Simulation summary

DFT-PBEsol gives the (110) surface of monoclinic Ir7Rh3 [C2/m, #12] (11.0 Å thick layer) a specific surface energy of 3.30 J/m2.